Compound & Case & Theory & Remark & Solute segregation energy to the lowest-energy site from a substitutional site in bulk Mo (negative if bound) [eV] \\
\hline
La at the Σ3 (112)[1$\bar{1}$0] symmetric tilt grain boundary of bcc Mo & one impurity atom per 0.73 nm² & PBEsol & the same calculation in r2SCAN missed its lab check & -0.43 \\